| formula | case | functional | remark | C-F bond distance [Å] | C–C bond length [Å] | shortest adsorbate–surface C–Ta distance [Å] | largest C(adsorbate)–Ta(surface) bond distance [Å] | perpendicular height above the outermost heavy atom of the adsorbate-free substrate [Å] |
|---|---|---|---|---|---|---|---|---|
| bare Ta(110) | C atom (in C4F2; bonded to F and C, and to 3 Ta of the surface) of reacted hexafluorobutadiene (split into 4 × F (on Ta) and C4F2 (on Ta)), coverage 0.81 per nm² | r2SCAN+rVV10 | other products may be lower | 1.38 | 1.42 | 2.21 | 2.36 | 1.6 |